- Ba2Si(111) slab in #225, 9.3 Å slab: DFT (r2SCAN) E_surf 0.34 J/m²
- GaAlN2(100) slab in #31, 7.9 Å slab: DFT-PBEsol E_surf 2.15 J/m²
- Ta(001) slab in #229, 4.9 Å slab: rVV10 (remark: doubtful: it includes the strain energy of another functional's geometry) E_surf 2.80 J/m²; vs measured: Ta (Im-3m): mean surface energy 2.5 J/m² (solid at melting point)
- IrNiGeSi in Pmm2, (110) surface, 9.1 Å film: r2SCAN+rVV10 (remark: doubtful: it includes the strain energy of another functional's geometry) E_surf 1.30 J/m²
- Zr2NiZnGe2(010) slab in #71, 7.7 Å slab: DFT-PBEsol E_surf 2.08 J/m²
- Au2AgSn in Cmcm, (001) surface, 9.9 Å film: r2SCAN+D3(BJ) (remark: doubtful: it includes the strain energy of another functional's geometry) E_surf 0.87 J/m²
- CoPdNi(11-20) slab in #156, 6.5 Å slab: DFT (r2SCAN) (remark: doubtful: it includes the strain energy of another functional's geometry) E_surf 1.85 J/m²
- PtNiGeSi(010) slab in #11, 5.4 Å slab: DFT (r2SCAN) E_surf 1.54 J/m²
- TaV2Nb3N6(10-10) slab in #189, 8.7 Å slab: PET-OMAD-S (machine-learned potential) E_surf 2.77 J/m²
- GaAl4Sb5(100) slab in #44, 8.7 Å slab: SevenNet-l3i5 (machine-learned potential) E_surf 0.46 J/m²
- CuPt-ordered Ga2AsSb(11-20) slab in #160, 6.3 Å slab: DFT (LDA) (remark: doubtful: it includes the strain energy of another functional's geometry) E_surf 0.70 J/m²
- Ti2N2O in Cc, (010) surface, 10.2 Å film: DFT-PBEsol E_surf 1.37 J/m²
- high-temperature clinoenstatite (MgSiO3) in C2/c, (001) surface, 7.4 Å film: PET-OMat-S (machine-learned potential) E_surf 1.40 J/m²
- CuPt-ordered InGaP2(11-20) slab, 4.0 Å slab: PET-OMat-S (machine-learned potential) E_surf 0.48 J/m²
- GaIn3As4(11-20) slab in #160, 4.3 Å slab: DFT-PBE E_surf 0.35 J/m²
- B2 FeRh(110) slab, 12.6 Å slab: DFT-PBE (remark: doubtful: it includes the strain energy of another functional's geometry) E_surf 1.86 J/m²
- MgZnO2 in R-3m, (10-10) surface, 3.5 Å film: SevenNet-l3i5 (machine-learned potential) E_surf 1.39 J/m²
- LiAuO in I4/mmm, (100) surface, 4.6 Å film: rev-vdW-DF2 (remark: doubtful: it includes the strain energy of another functional's geometry) E_surf 1.68 J/m²
- ZrTi2N2O(110) slab in #107, 4.4 Å slab: PET-OMAD-S (machine-learned potential) E_surf 1.08 J/m²
- PdAu(11-20) slab in #166, 8.6 Å slab: CHGNet 0.3.0 (machine-learned potential) E_surf 0.81 J/m²
- FeNiB2(010) slab in #31, 10.4 Å slab: DFT-PBE (remark: doubtful) E_surf 2.39 J/m²
- ThCr2Si2-type BaRh2As2 in I4/mmm, (101) surface, 3.8 Å film: DFT-PBEsol E_surf 1.08 J/m²
- TiRuO4(100) slab in #113, 9.3 Å slab: DFT (LDA) (remark: doubtful: it includes the strain energy of another functional's geometry) E_surf 1.71 J/m²
- CoFe(010) slab in #65, 6.1 Å slab: DFT-PBE E_surf 2.24 J/m²